Computed values

LaPt2Ge (Pnma, No. 62), (100) face, 11.4 Å film | HSE06 | density of states within about 0.2 eV of the Fermi level 0.455 states/eV per atom